Within r²SCAN+rVV10, a free-standing (010) slab of polar orthorhombic (Pca21) Hf0.5Zr0.5O2 with 6 cation layers (polar axis c, Hf and Zr in alternate planes, with 1 × (O added as a peroxide) on each face per 27 Å² cell) (remark: not checked against measurements; the k-mesh can miss a band edge) is found to have an electron affinity (from the bulk band edge, face with the higher vacuum level) of 3.20 eV and an electron affinity (from the bulk band edge, face with the lower vacuum level) of 3.09 eV. Within r²SCAN+rVV10, a t-ZrO2 (101) slab in vacuum (P42/nmc, 8 cation layers) (indexed on a 3.6 × 3.6 × 5.2 Å cell, bare) (remark: not checked against measurements; the k-mesh can miss a band edge) is found to have an electron affinity (from the bulk band edge, mean of both faces) of 2.97 eV. Within HSE06 on r²SCAN+rVV10 geometries, a free-standing (111) film of 3 cation layers cut from monoclinic (P21/c) HfO2 (with 4 × (O replaced by 2 F) on each face per 49 Å² cell) (remark: not checked against measurements; the k-mesh can miss a band edge) is found to have an electron affinity (from the bulk band edge, mean of both faces) of 4.96 eV.